First-principles data

* MoSiC$_2$ [#156]: PET-OMAD-S (machine-learned potential) V/N 11.4 Å³ per atom
* Na$_6$SbAsO$_8$ [#195]: SCAN V/N 14.1 Å³ per atom
* Ba$_2$LaTaO$_6$ [#148]: PBE0@PBE theoretical direct gap E$_g$,dir 6.345 eV
* ordered Ta$_{0.4}$Nb$_{0.6}$C [#12], using the Ta$_2$Nb$_3$N$_5$ cell parameters: TPSS D(E) averaged from about 0.2 eV below to about 0.2 eV above E$_F$ 0.321 states/eV per atom
* ordered Ta$_{0.5}$Nb$_{0.5}$C [#156]: DFT (r2SCAN) density ρ 11.07 g/cm3, ⟨d$_{NN}$⟩ 2.235 angstrom, cell parameter a 3.104 angstrom, c lattice constant 16.07 angstrom, ⟨d$_{NN}$⟩ (C site, 6-fold coordination) 2.237 angstrom
* GeSiN$_2$O [#8]: SevenNet-0 (machine-learned potential) V/N 13.1 Å³ per atom
* WGeSn [#12]: DFT (PBE) D(E) averaged from about 0.2 eV below to about 0.2 eV above E$_F$ 0.321 states/eV per atom
* PbSnSTe [#123], at 3 gigapascals: optB88-vdW V/N 29.6 Å³ per atom
* ordered Mo$_{0.5}$W$_{0.5}$N [#156]: LAK (remark: doubtful: it includes the strain energy of another functional's geometry) configurational energy relative to the ordered P$\bar{6}$m2 structure containing 8% unlike pairs -13.66 meV/atom
* Na$_4$AgCl$_5$ [#71], uniaxially strained by -1% along [010]: PET-OMat-S (machine-learned potential) V/N 22.8 Å³ per atom
* Ba3Sn2TiO9 [P4/mmm]: DFT (PBEsol) electron effective mass 0.25 m₀
* Mn$_2$Ir$_4$HgGe [#166], +3% biaxial strain parallel to (0001), zero out-of-plane strain: DFT (r2SCAN) theoretical energy band gap 0.00 eV